DFT results

## (100) Fe3Al4 surface (I4/mmm), 4.5 Å thin film
DFT-PBEsol results
workfunction: 4.26 eV